Computed values

With PBE0-D3(BJ), we obtain for gaseous W(CF3)Cl5 a molecular dipole moment of 1.73 D, a HOMO energy, E_HOMO of -8.59 eV, a calculated ΔE_HOMO-LUMO of 3.54 eV, a vibrational zero-point energy of 54.6 kJ/mol, a standard molar entropy at 298 K of 489 J/(mol K) and a harmonic IR peak position of the most intense band of 1148 1/cm.
Calculations on MoO2Cl2 adsorbed on a full inhibitor layer of acetylacetone (enol) (bound by Hacac → C5H7O2* + ½ H2; 2.7 per nm²) on bare W(110) (1.48 nm² cell) with r2SCAN+rVV10 (remark: it binds more strongly between the inhibitors) yield a closest approach of the molecule's O to any inhibitor H atom of 2.28 angstrom, an elevation of the precursor's Mo above the highest non-hydrogen atom of the undisturbed layer of 2.4 angstrom and a Bader net charge of the adsorbate of -0.38 e.
With r2SCAN, we obtain for a complex of a Ga vacancy and added H near the a-HfO2/a-InGa3Zn2O8 heterointerface (3.0 Å into the amorphous InGa3Zn2O8 from interface 1) (remark: one site in one model; a metastable level in HSE06; the glass itself may hold the carrier; the passivant doesn't stay bonded at the defect; includes a wider rearrangement of the stack; its depth differs with its charge; the same calculation in HSE06 missed its lab check) a (+1/0) charge transition level above the a-InGa3Zn2O8 VBM of 1.30 eV.
Calculations on Hf-substituted perovskite SrTiO3 (7 Hf on Ti sites per 8 formula units) (one quasi-random cell, stress-free) with HSE06 on r2SCAN+rVV10 geometries (remark: not checked against measurements) yield an E_form from 0.125 perovskite-type SrTiO3 and 0.875 perovskite-type SrHfO3 of 38.1 meV per formula unit.